Calculated properties

| Compound | System | Functional | Remark | Result |
|---|---|---|---|---|
| cyclo[CH(SiCl3)CHCHCHCH] adsorbed on Si-terminated C49-TiSi2(021) (axes a < c < b) | - | optB88-vdW//rev-vdW-DF2 | the same calculation in rev-vdW-DF2 missed its lab check | adsorption energy (negative if bound) -1.26 eV; formation energy (against HCl(g), SiH4(g), CH4(g) and H2(g)) 2.06 eV |
| Ru(cod)(CO)3 adsorbed on Ru(0001) | cod: 1,5-cyclooctadiene | optB88-vdW//rev-vdW-DF2 | the same calculation in rev-vdW-DF2 missed its lab check; a ligand is bound by another atom than usual | adsorption energy (negative if bound) -3.94 eV; formation energy (against Ru(s), CH4(g), H2O(g) and H2(g)) 9.60 eV |
| H2O adsorbed on the Rh (111) facet | - | rev-vdW-DF2 | this method missed its lab check | adsorption energy (negative if bound) -0.50 eV |
| CH3OH* on Cl-precovered Ir(111), 7.8 Cl nm⁻² | 1.03 nm² cell | rev-vdW-DF2 | this method missed its lab check on clean surfaces; the layer rearranges into a higher form than its reference, and a lower one may exist; the search may have missed a lower arrangement of the layer | adsorption energy (negative if bound) -0.60 eV; change in adsorption energy from the clean surface (positive if weaker) 0.10 eV |
| Ti(OiPr)4 adsorbed on hydroxylated anatase TiO2(001), with 4.7 terminal OH per nm² | coverage 0.39 per nm², intact | RPBE-D3//r²SCAN+rVV10 | not checked against measurements; the real surface's reconstruction is left out | adsorption energy (negative if bound) -1.28 eV |
| WF6 on AlN(0001), top Al atoms three-quarters NH2-terminated and one-quarter NH3-terminated | coverage 1.00 per nm², intact | r²SCAN+rVV10 | not checked against measurements; the gap nearly closes, so it's sensitive to the cell and method; the slab has an unscreened polarization field | adsorption energy (negative if bound) -0.34 eV |
| TiI4 adsorbed on bare cubic TaN(100), distorted | coverage 0.65 per nm², intact | rev-vdW-DF2 | the same calculation in r2SCAN+rVV10 missed its lab check; distant slab atoms move, so it may depend on the cell's size; the thin slab distorts; the surface is metastable, as it has a lower form | adsorption energy (negative if bound) -4.80 eV |
| HCHO adsorbed on fluorinated α-Al2O3(0001), with 15.3 bridging F per nm² | coverage 0.73 per nm², intact | ωB97M-V//r²SCAN+rVV10 | not checked against measurements | adsorption energy (negative if bound) -0.20 eV |
| Mo(CO)6 bound to hydroxylated bixbyite-phase Y2O3(111), areal density of bridging OH 3.1/nm² | coverage 0.52 per nm², intact | ωB97M-V//r²SCAN+rVV10 | not checked against measurements; a bond of the surface opens | adsorption energy (negative if bound) -1.37 eV |
| CH3C(O)CHCCH2 adsorbed on Mo(321) | - | rev-vdW-DF2 | this method missed its lab check | adsorption energy (negative if bound) -4.66 eV; formation energy (against CH4(g), H2O(g) and H2(g)) 2.61 eV |
| CpH adsorbed on Al/Ni-terminated NiAl(110) precovered with 6.4 Al(CH3) per nm² | 0.94 nm² cell | rev-vdW-DF2 | this method missed its lab check on clean surfaces | adsorption energy (negative if bound) -0.26 eV |
| octafluorocyclobutane adsorbed on bare Cu2O(111) | coverage 0.81 per nm², intact | HSE06-D3//r²SCAN+rVV10 | not checked against measurements; the surface is metastable, as it has a lower form | adsorption energy (negative if bound) -0.38 eV |
| SiH4 adsorbed on α-cristobalite SiO2(101) with 4.9 OCH3 per nm² | coverage 0.61 per nm², intact | HSE06-D3//r²SCAN+rVV10 | not checked against measurements | adsorption energy (negative if bound) -0.28 eV |
| atomic O adsorbed on fluorinated MgO(111), with 13.1 bridging F per nm² | coverage 1.09 per nm² | RPBE-D3//r²SCAN+rVV10 | not checked against measurements; a bond of the surface opens | adsorption energy (negative if bound) -0.48 eV; adsorption energy (against half a free O2 molecule) 2.42 eV |
| MeCpH adsorbed on Pt(111) | MeCpH: 1-methylcyclopentadiene | RPBE//rev-vdW-DF2 | the same calculation in rev-vdW-DF2 missed its lab check | adsorption energy (negative if bound) -0.70 eV; formation energy (against CH4(g) and H2(g)) 6.43 eV |
| TaCl5/NH-terminated TiN(111), NH filling the next N layer | coverage 1.08 per nm², intact | rev-vdW-DF2 | not checked against measurements; an idealized termination | adsorption energy (negative if bound) -0.90 eV |